* reduced-density amorphous InGaZnO4 (ρ = 5.53 g cm⁻³), In atom (neighbours O at 2.08, 2.11, 2.12, 2.12 and 2.15 Å; nearest metal Zn at 3.05 Å; 4.89 Å from the defect) at an O vacancy holding one H (charge 0; as H on metal; the missing O was bonded to 1 In, 1 Ga and 1 Zn; nearest metals Ga at 1.7 Å, Zn at 2.2 Å, In at 2.6 Å, Zn at 3.1 Å and Zn at 3.5 Å): HSE06 on r2SCAN geometries (remark: a learned potential made the glass; this form is never the stable one in HSE06) atomic s spin population ρs in the PAW sphere 0.002 electrons, spin-up minus spin-down p occupancy of the atom's PAW sphere 0.000 electrons, d-orbital spin population in the atom's PAW sphere 0.001 electrons
* amorphous Ga-Zn oxide (Ga:Zn = 1:2), Ga atom (neighbours O at 1.81, 1.82, 1.89 and 1.94 Å; nearest metal Zn at 2.86 Å; 3.39 Å from the defect) at an O vacancy holding one H (charge 0; as H on metal; the missing O was bonded to 2 Ga and 1 Zn; nearest metals Zn at 1.6 Å, Ga at 2.0 Å, Ga at 2.6 Å, Ga at 3.2 Å and Zn at 3.2 Å): LAK on r2SCAN geometries (remark: a learned potential made the glass; it may ionize in a larger cell; this form is never the stable one in HSE06) atomic s spin population ρs in the PAW sphere 0.003 electrons, spin-up minus spin-down p occupancy of the atom's PAW sphere 0.003 electrons, d-orbital spin population in the atom's PAW sphere 0.001 electrons
* amorphous indium-gallium oxide (1:2 In:Ga), O atom (neighbours Ga at 1.80 Å (which has 3 O), Ga at 1.85 Å (4 O), In at 2.25 Å (5 O); 5.47 Å from the defect) at an O vacancy holding one H (charge 0; as H on metal; the missing O was bonded to 2 In and 2 Ga; nearest metals Ga at 1.7 Å, Ga at 2.3 Å, In at 2.4 Å, In at 2.6 Å and Ga at 3.6 Å): r2SCAN (remark: a learned potential made the glass; it may ionize in a larger cell; this form is never the stable one in HSE06) atomic s spin population ρs in the PAW sphere 0.014 electrons, spin-up minus spin-down p occupancy of the atom's PAW sphere 0.082 electrons
* amorphous indium-gallium oxide (1:1 In:Ga), In atom (neighbours O at 2.11, 2.14, 2.19, 2.24, 2.27 and 2.40 Å; nearest metal Ga at 2.93 Å; 4.45 Å from the defect) at an O vacancy holding one H (charge 0; as H on metal; the missing O was bonded to 1 In and 2 Ga; nearest metals In at 2.1 Å, Ga at 2.1 Å, Ga at 2.2 Å, Ga at 3.1 Å and In at 3.4 Å): r2SCAN (remark: a learned potential made the glass; this form is never the stable one in HSE06) atomic s spin population ρs in the PAW sphere 0.003 electrons, spin-up minus spin-down p occupancy of the atom's PAW sphere 0.002 electrons, d-orbital spin population in the atom's PAW sphere 0.000 electrons
* non-crystalline In–Ga–Zn oxide with [In]:[Ga]:[Zn] = 5:1:6, Zn atom (neighbours O at 1.88, 1.94 and 1.96 Å; nearest metal Zn at 2.86 Å; 1.74 Å from the defect) at an O vacancy with one H 4.0 Å away (charge 0; as H on metal; the missing O was bonded to 4 Zn; the metals nearest to the vacant site are Zn at 1.7 Å, Zn at 1.9 Å, Zn at 2.0 Å, In at 2.5 Å and Zn at 3.2 Å): HSE06 on r2SCAN geometries (remark: a learned potential made the glass; it may ionize in a larger cell; this form is never the stable one in HSE06) atomic s spin population ρs in the PAW sphere 0.032 electrons, spin-up minus spin-down p occupancy of the atom's PAW sphere 0.037 electrons, d-orbital spin population in the atom's PAW sphere 0.010 electrons
* non-crystalline In–Ga–Zn oxide with [In]:[Ga]:[Zn] = 1:4:1, In atom (neighbours O at 2.12, 2.13, 2.18, 2.19, 2.25 and 2.43 Å; nearest metal Ga at 3.33 Å; 4.85 Å from the defect) at an O vacancy holding one H (charge 0; as H on metal; the missing O was bonded to 3 Ga and 1 Zn; nearest metals Ga at 1.7 Å, Ga at 1.9 Å, Ga at 2.5 Å, Zn at 2.7 Å and Ga at 3.6 Å): HSE06 on r2SCAN geometries (remark: a learned potential made the glass; it may ionize in a larger cell; this form is never the stable one in HSE06) atomic s spin population ρs in the PAW sphere 0.008 electrons, spin-up minus spin-down p occupancy of the atom's PAW sphere 0.003 electrons, d-orbital spin population in the atom's PAW sphere 0.001 electrons
* amorphous indium-zinc oxide (1:2 In:Zn), In atom (neighbours O at 2.05, 2.05, 2.14, 2.19 and 2.35 Å; nearest metal Zn at 2.84 Å; 4.97 Å from the defect) at an O vacancy with one H 3.9 Å away (charge 0; as H on metal; the missing O was bonded to 1 In and 3 Zn; the metals nearest to the vacant site are In at 1.9 Å, Zn at 1.9 Å, In at 2.4 Å, In at 2.6 Å and Zn at 3.2 Å): r2SCAN (remark: a learned potential made the glass; it may ionize in a larger cell; this form is never the stable one in HSE06) atomic s spin population ρs in the PAW sphere 0.001 electrons, spin-up minus spin-down p occupancy of the atom's PAW sphere 0.001 electrons, d-orbital spin population in the atom's PAW sphere 0.000 electrons
* amorphous gallium-zinc oxide (1:1 Ga:Zn), O atom (neighbours Ga at 1.85 Å (which has 4 O), Zn at 1.87 Å (3 O), Zn at 1.95 Å (4 O); 3.61 Å from the defect) at an O vacancy holding one H (charge 0; as H on metal; the missing O was bonded to 2 Ga and 2 Zn; nearest metals Ga at 1.7 Å, Ga at 1.9 Å, Zn at 2.2 Å, Zn at 2.4 Å and Zn at 3.5 Å): HSE06 on r2SCAN geometries (remark: a learned potential made the glass; this form is never the stable one in HSE06) atomic s spin population ρs in the PAW sphere 0.007 electrons, spin-up minus spin-down p occupancy of the atom's PAW sphere 0.053 electrons
* amorphous Ga-Zn oxide (Ga:Zn = 1:5), O atom (neighbours Zn at 1.94 Å (which has 4 O), Zn at 1.96 Å (3 O), Zn at 1.99 Å (4 O), Zn at 1.99 Å (4 O); 2.91 Å from the defect) at an O vacancy holding one H (charge 0; as H on metal; the missing O was bonded to 4 Zn; nearest metals Zn at 2.0 Å, Zn at 2.0 Å, Zn at 2.1 Å, Zn at 2.3 Å and Zn at 3.5 Å): LAK on r2SCAN geometries (remark: a learned potential made the glass; it may ionize in a larger cell; this form is never the stable one in HSE06) atomic s spin population ρs in the PAW sphere 0.006 electrons, spin-up minus spin-down p occupancy of the atom's PAW sphere 0.034 electrons
* non-crystalline In–Ga–Zn oxide with [In]:[Ga]:[Zn] = 2:1:1, In atom (neighbours O at 2.04, 2.10, 2.13, 2.16 and 2.23 Å; nearest metal In at 3.04 Å; 4.28 Å from the defect) at an O vacancy (charge +1; the missing O was bonded to 2 In, 1 Ga and 1 Zn; nearest metals Ga at 2.2 Å, Zn at 2.2 Å, In at 2.4 Å, In at 2.7 Å and In at 3.2 Å): LAK on r2SCAN geometries (remark: a learned potential made the glass; this form is never the stable one in HSE06) atomic s spin population ρs in the PAW sphere 0.001 electrons, spin-up minus spin-down p occupancy of the atom's PAW sphere 0.000 electrons, d-orbital spin population in the atom's PAW sphere 0.000 electrons
* non-crystalline In–Ga–Zn oxide with [In]:[Ga]:[Zn] = 1:2:1, H atom (neighbours In at 1.79 Å (which has 5 O), Ga at 2.02 Å (5 O), Zn at 2.04 Å (4 O); nearest O at 2.37 and 2.41 Å) at an O vacancy with one H 3.8 Å away (charge 0; as H on metal; the missing O was bonded to 1 In and 2 Ga; the metals nearest to the vacant site are In at 1.5 Å, Ga at 1.8 Å, Zn at 2.3 Å, Ga at 2.8 Å and Zn at 3.7 Å): r2SCAN (remark: a learned potential made the glass; this form is never the stable one in HSE06) atomic s spin population ρs in the PAW sphere 0.006 electrons